formula	space group	case	theory	remark	result
the reaction C2H5* → CH3* + CH2* on Al-terminated γ-TiAl(110)	-	-	harmonic transition-state theory on optB88-vdW//rev-vdW-DF2	the same calculation in rev-vdW-DF2 missed its lab check on barriers; a lower minimum than the products' lies just after the saddle	log10 of the backward rate constant in site⁻¹ s⁻¹ at 300 °C and unit coverages -0.5
amorphous InZnO_x (In/Zn = 1/5)	-	O atom (bonded to 4 Zn at 1.93 to 2.02 Å), pristine, quenched model 1	HSE06 on r2SCAN geometries	such values missed their lab check; a learned potential made the glass	¹⁷O quadrupolar coupling constant C_Q 2.16 MHz
Rh	Fm-3m, #225	oxygen displaced off-center from the rhodium lattice site	LAK + defect scattering theory	-	Δρ$_{0}$/c in the dilute limit 3.89 μΩ cm per at.%
gaseous VMe2	-	name: dimethylvanadium	binary-encounter-Bethe (BEB) theory on Hartree-Fock orbitals with an ωB97M-V threshold	not checked against measurements; Hartree-Fock's electronic state may differ from DFT's	maximum of the total ionization cross section σ$_{ion}$(E) for electron collisions 10.6 Å²; electron energy at which the ionization cross section peaks 71 eV